{"formula": "AlSnTaO6", "sg": "P-31c", "xc": "r²SCAN", "Al-site V_zz [×10²¹ V/m²]": 0.086, "asymmetry parameter of the electric field gradient at Al": 0.00, "magnitude of the Al quadrupole coupling constant [MHz]": 0.303, "highest-frequency Al NQR line [MHz]": 0.091, "Sn-site V_zz [×10²¹ V/m²]": -0.74, "asymmetry parameter of the electric field gradient at Sn": 0.00}
{"formula": "Y2ScGaN", "sg": "No. 123", "xc": "r²SCAN", "visible light transmission (VLT) through a 10 nm film [%]": 22, "hyperbolic bandwidth [eV]": 0.00, "average interband ε₂ between 800 and 2500 nm": 7.8}
{"formula": "LaCuGa3", "sg": "I-4m2", "xc": "r²SCAN", "plasma energy ħω_p [eV]": 4.74, "r.m.s. Fermi speed [×10⁵ m/s]": 7.87, "λ × ρ_0 [×10⁻¹⁶ Ω m²]": 17.8, "ω_p,min [eV]": 4.27, "plasma frequency along the direction where it is highest [eV]": 4.96, "ρλ along the most favorable axis [×10⁻¹⁶ Ω m²]": 16.8}
{"formula": "Ca2LaAu6", "sg": "No. 191", "xc": "r²SCAN", "G-modulus [GPa]": 14.4, "E [GPa]": 40.6, "Poisson ratio": 0.41, "crystal density [g cm⁻³]": 11.1, "incompressibility K [GPa]": 60.9, "universal anisotropy": 2.7}
{"formula": "Fr3OsF7", "sg": "No. 127", "xc": "r²SCAN", "local magnetic moment on Os [μB]": 1.02}
{"formula": "Pa6BCl15", "sg": "No. 229", "xc": "r2SCAN+rVV10 shifted to the HSE06 gap", "static refractive index n(0)": 2.64, "clamped-ion dielectric permittivity ε(∞)": 6.98, "index of refraction n for 589 nm light": 2.13, "direct absorption edge (α = 1 μm⁻¹) [eV]": 0.83, "theoretical offset of the absorption onset above the band gap [eV]": 0.07, "direct absorption edge (α = 10 μm⁻¹) [eV]": 1.01}
{"formula": "ErMgAg", "sg": "No. 189", "xc": "r²SCAN", "perceptual lightness L*": 86, "a* coordinate in CIELAB color space": -2, "colour coordinate b*": 7, "colour coordinate C* (CIELAB)": 7}
{"formula": "PbMgNiO4", "sg": "No. 74", "xc": "r2SCAN+U", "m_e* (DOS) [m₀]": 0.33, "N_c at 300 K [cm⁻³]": 4.7e+18, "separation between the lowest conduction band and the next one of the same spin [eV]": 1.53, "effective mass of holes [m₀]": 2.1, "DOS effective mass m*_DOS (holes) [m₀]": 6.7, "valence band effective density of states N_v at 300 K [cm⁻³]": 4.3e+20}